First-principles data

crystal	space group	system	method	remark	result
Cd2 Hg1 S2 Se1	Cmc21	-	SevenNet-l3i5 (machine-learned potential)	-	bulk modulus B 50 GPa
YTi2Co2 intermetallic	I4/mmm	(100) face, 8.2 Å film	r2SCAN	-	specific surface energy 1.9 J/m²
Mg3HfCo8 intermetallic	P3m1	neutral magnesium monovacancy (next to 12 Co and 4 Mg), 36-atom cell, from the pure elements	SevenNet-0 (machine-learned potential)	-	defect formation energy 1.9 eV
TiAu9 intermetallic	C2/m	-	EAM (force field)	-	bulk modulus B 157 GPa
ordered InP0.75As0.25	P3m1	substitutional silicon on the arsenic site (site 1 of 2), 1 in 6	HSE06	-	calculated max. energy gap near E_F 0.678 eV; calculated E_LUMO − E_HOMO 0.000 eV
Mn5NiS8	I-4m2	Co substituting for Mn (6-fold site), 1 in 10	PBEsol	-	lattice constant a 6.691 angstrom; c-axis lattice parameter 9.460 angstrom; mean distance between the dopant and its 6 nearest neighbours 2.251 angstrom; relative change in volume per atom -0.696 %
Pt3 S1 Se7 Sn1	P3m1	neutral platinum monovacancy (site 3 of 3), 48-atom cell, from the pure elements	OFR2	doubtful: it includes the strain energy of another functional's geometry	defect formation energy 3.3 eV
orthorhombic SiS2	Ibam	substitutional rhodium on the silicon site, 10% Rh	DD-PBE0	doubtful	calculated max. energy gap near E_F 2.121 eV